Calculated properties

DFT (LDA) gives GaIn2ScO6 (space group #146) a softest optical mode frequency at q = 0 (negative if unstable) of 146.2 cm-1.
DFT-PBE gives Sn2AgCo (space group #31) a volume per atom of 20.0 Å3/atom.
DFT-PBEsol gives AlMnY (space group #129) (lattice fixed to that of YMnSi) (remark: without LO-TO splitting) a highest optical phonon frequency at Γ of 372 cm-1.
DFT-PBE predicts that a sheet of WS2 has a WF of 4.90 eV.
PET-OMat-S (machine-learned potential) predicts that VTaS5 (space group #6) (under 2.5 GPa) has a volume per atom of 20.4 Å3/atom.
GLLB-SC predicts that MgCdTe2 (space group #156) (-1.6% isotropic strain within the (0001) plane) has a harmonic average of the effective mass of holes over crystal directions of 0.353 m_e.
DFT-PBE gives AgAu5 (space group #10) (+2.4% isotropic strain within the (001) plane) a distance from Ag to its farthest first-shell neighbor of 3.030 Å and an ε_zz (z normal to the (001) plane) of -2.864 %.
GFN1-xTB (tight binding) gives GeSi3C3Sn (space group #156) (-1.2% isotropic strain within the (11-20) plane) a computed bandgap of 0.00 eV.
DFT-r2SCAN predicts that Bi2In3Ag3 (space group #6) (+2% isotropic strain within the (001) plane) has a density of electronic states g(E) within roughly 0.2 eV on either side of the Fermi level of 0.391 states/eV per atom, an E_strained − E_unstrained of 1.558 meV atom⁻¹ and an average of the two in-plane principal stresses (tension taken as positive) of 0.191 GPa.
PBE+D3(BJ) predicts that PbFCl-type bismuth(III) oxybromide has a total (electronic + ionic) dielectric constant of 40.1.
DFT-PBEsol predicts that Ir2AgNi (space group #99) has a density of electronic states g(E) within roughly 0.2 eV on either side of the Fermi level of 1.029 states/eV per atom and a mean Fermi speed of 3.079 10⁵ m/s.
DFT-PBE gives InAl (space group #123) (+4.5% strain along the [001] axis, no transverse cell relaxation) (remark: without LO-TO splitting) a highest optical phonon frequency at Γ of 175 cm-1.